Simulation summary

compound & system & functional & remark & result \\
\hline
decomposition of surface-bound SiHCl$_3$ to surface-bound SiHCl$_2$ and Cl on Si-terminated MnP-type RhSi(011) (b < a < c) bearing a Rh precoverage of 20.2 per nm² & 1.58 nm² cell & optB88-vdW//rev-vdW-DF2 & the same calculation in rev-vdW-DF2 missed its lab check on clean surfaces' barriers; the saddle is mainly another motion than the bond's breaking & reverse activation energy relative to the separately adsorbed products 2.66 eV; transition-state energy referenced to the vapor-phase reactant -0.73 eV \\
the reaction HCOOH* → HCOO* + H* on Mo(110) precovered with 2.9 (CH3)3CN per nm² & 1.75 nm² cell & RPBE//rev-vdW-DF2 & - & reverse activation energy relative to the separately adsorbed products 1.72 eV \\
Langmuir–Hinshelwood step H$_2$* + Cl* → HCl* + H* on Cl-precovered (8.5 Cl per nm²) Co/Si-terminated CoSi(100) & 1.17 nm² cell & r2SCAN+rVV10//rev-vdW-DF2 & the same calculation in rev-vdW-DF2 missed its lab check on clean surfaces' barriers; the surface itself rearranges; the barrier may be too high, as the path starts above the reactants' lowest state; the slab's lower magnetic state isn't used & reverse activation energy relative to the separately adsorbed products 1.30 eV \\
reaction Ni(dmap)2* → Ni(CH3N(CH3)CH2C(CH3)O)(dmap)* + H* on Al/Ni-terminated NiAl(110) precovered with 4.9 Al(CH3) per nm² & 1.64 nm² cell, dmap: 1-dimethylamino-2-propoxide & r2SCAN+rVV10//rev-vdW-DF2 & the same calculation in rev-vdW-DF2 missed its lab check on clean surfaces' barriers; close to its periodic image, so may depend on the cell's size; the barrier may be too high, as the path starts above the reactants' lowest state & reverse activation energy relative to the separately adsorbed products 0.86 eV \\